compound, space group, case, method, calculated minimum direct band gap [eV], measured
Ba2ZrHfO6, Fm-3m, -, HSE06@PBE, 5.177, -
LaAlO3, R-3, at 4.5 GPa, PBEsol, 4.224, "LaAlO3 (perovskite, R-3c) at ambient pressure: band gap 5.6 eV"
MgCdZn2S4, Pm, +1.5% biaxial strain in the (001) plane, HSE06@PBE, 2.852, -
Ge3Si7, Imm2, "+3% biaxial strain in the (001) plane, other dimensions held", GFN1-xTB (tight binding), 0.610, -
Br₃Cl₃Cs₂Hf, R3m, at 3 GPa, HSE06, 4.328, -
LiCl (lithium chloride), F-43m, -, r2SCAN, 6.715, "LiCl (rock-salt, Fm-3m): band gap 9.5 eV (approximate)"
AuO₆ScTi₂, I-42m, -, r2SCAN, 1.380, -
wurtzite aluminium phosphide, -, -, GW (G₀W₀@PBE), 3.376, AlP (F-43m): smallest direct gap 3.56 eV (300 K)